Simulation summary

crystal & system & functional & remark & reaction Gibbs energy Δ$_r$G at 25 °C [kJ/mol] & electronic energy of reaction [kJ/mol] \\
\hline
aqueous reaction H11N5Si3 (SMILES N[Si]1(N)N[SiH2]N[SiH2]N1) + H3PO4 → Si(NH2)2(OP(O)(OH)2)(NHSiH2NHSiH2NH2) & undissociated molecules at 1 mol/L in pure water, no explicit solvent & ωB97M-V/SMD//B3LYP-D4 & checked against only a few measurements & -63.6 & -130.5 \\